RPBE predicts that PH3/TiN(111) (Ti-terminated, clean) (molecularly adsorbed at 1.08 per nm²) (remark: the slab's magnetism is unchecked; at best metastable, as a reacted form is lower in r2SCAN+rVV10) has a shortest bond from adsorbate H to surface Ti of 1.81 Å.